First-principles data

Q: What does HSE06 give for Cu₃K₂CsAs₂ [R3̄m] (pressurized to 2 GPa)?
A: The calculated direct gap Eg,dir is 1.932 eV.

Q: What does TPSSh give for NbBaNO₂ [P4mm] (in the SrNbNO₂ lattice)?
A: The calculated direct gap Eg,dir is 2.944 eV.

Task: estimate the LMBJ result for Al₂InScN₄ [P4̄m2] (-2.4% isotropic strain within the (100) plane).
Answer: calculated direct gap Eg,dir 3.003 eV

Task: estimate the DD-RSH-CAM result for InGeS3 [P-31m].
Answer: calculated direct gap Eg,dir 2.989 eV